- ordered Cd0.5Hg0.25Zn0.25S (P3m1, #156): GW (G0W0 from PBE) theoretical band gap 1.3 eV
- GeSb2Se4, freestanding sheet: HSEsol theoretical band gap 0.3 eV
- Bi3Sb (Pm), +2.25% uniaxial strain along [001]: HSEsol theoretical band gap 0.0 eV
- MoLa2MgO6 (R-3, #148): PBE+U theoretical band gap 0.0 eV
- WMoO6 (Cmm2), started as Cmm2 (form 1): r²SCAN theoretical band gap 1.5 eV
- Pd3Ni3GeSi2 (P-6), -3% biaxial strain in the (0001) plane: WC theoretical band gap 0.0 eV
- 2H-WS2 (P63/mmc), -2.25% uniaxial strain along [11-20]: rVV10 theoretical band gap 1.0 eV; vs observed: unstrained WS2 (2H, P63/mmc): band gap = 1.35 eV (single crystal, 300 K, indirect, optical absorption)
- SnTiZrSe6, freestanding sheet: r2SCAN+rVV10 theoretical band gap 0.5 eV